Simulation summary

compound  case  functional  remark  upper-limit estimate of log10(k∞ / s⁻¹) at T = 200 °C  upper-limit estimate of log10(k∞ / s⁻¹) at T = 300 °C  upper-limit estimate of log10(k∞ / s⁻¹) at T = 400 °C
gas-phase reaction GaH3(NH3) → GaH3 + NH3  -  a collision-limit estimate on CCSD(T)//PBE0-D3(BJ)  not checked against measurements  7.3  8.9  10.0
the gas-phase reaction Fe(C6H6)(dmbd) → Fe(dmbd) + C6H6  dmbd: 2,3-dimethylbutadiene  a collision-limit estimate on PBE0-D3(BJ)  not checked against measurements  3.5  6.5  8.6
gas-phase reaction PCl2(OSiMe3) → PCl2 + OSiMe3  -  a collision-limit estimate on r2SCAN-D4//PBE0-D3(BJ)  not checked against measurements  -24.7  -16.9  -11.5
gas-phase reaction InBr → In + Br  -  a collision-limit estimate on PBE0-D3(BJ)  not checked against measurements; spin-orbit coupling is treated only roughly  -26.8  -19.6  -14.6
the gas-phase reaction BH2I → BH2 + I  -  a collision-limit estimate on ωB97M-V//PBE0-D3(BJ)  not checked against measurements  -22.8  -16.0  -11.2
gas-phase reaction Ge(iPr)4 → Ge(iPr)3 + iPr  -  a collision-limit estimate on ωB97M(2)//PBE0-D3(BJ)  not checked against measurements  -12.1  -6.3  -2.2
gas-phase reaction [Mo(NH2)4]2 → 2 Mo(NH2)4  -  a collision-limit estimate on ωB97M(2)//PBE0-D3(BJ)  not checked against measurements; the functionals disagree widely  -9.5  -4.3  -0.7
gas-phase reaction Si(GeH3)Cl3 → SiCl3 + GeH3  -  a collision-limit estimate on ωB97M-V//PBE0-D3(BJ)  not checked against measurements  -15.4  -9.5  -5.4
gas-phase reaction [ZnCl(NMe2)]2 → 2 ZnCl(NMe2)  -  a collision-limit estimate on ωB97M-V//PBE0-D3(BJ)  not checked against measurements  0.9  4.2  6.4
gas-phase reaction GeMeF3 → GeF3 + Me  -  a collision-limit estimate on ωB97M-V//PBE0-D3(BJ)  not checked against measurements  -21.1  -14.2  -9.3
gas-phase reaction ZrCl3(NMe2) → ZrCl2(NMe2) + Cl  -  a collision-limit estimate on ωB97M(2)//PBE0-D3(BJ)  not checked against measurements  -36.9  -27.6  -21.0
gas-phase reaction SiF3(OiPr) → SiF2(OiPr) + F  -  a collision-limit estimate on ωB97M-V//PBE0-D3(BJ)  not checked against measurements  -57.8  -44.7  -35.4
gas-phase reaction Zr(nPr)(NMe2)3 → Zr(NMe2)3 + nPr  -  a collision-limit estimate on ωB97M(2)//PBE0-D3(BJ)  not checked against measurements  -12.4  -6.7  -2.8
the gas-phase reaction [Y(OMe)3]2 → 2 Y(OMe)3  -  a collision-limit estimate on PBE0-D3(BJ)  not checked against measurements  -5.8  -1.0  2.3
the gas-phase reaction GaH3(OMe2) → GaH3 + Me2O  -  a collision-limit estimate on PBE0-D3(BJ)  not checked against measurements  9.9  11.1  11.8
gas-phase reaction IrH(PF3)4 → IrH(PF3)3 + PF3  -  a collision-limit estimate on ωB97M(2)//PBE0-D3(BJ)  not checked against measurements  1.1  4.5  6.9